Compound, Symmetry, Functional, Remark, Energy of mixing from WPt3Cu2 and WPt3Ag2 in the P4/mmm structure [meV/atom]
AgCuPt3W, "I4/mmm, tetragonal", LDA (VWN), doubtful: it includes the strain energy of another functional's geometry, 32.11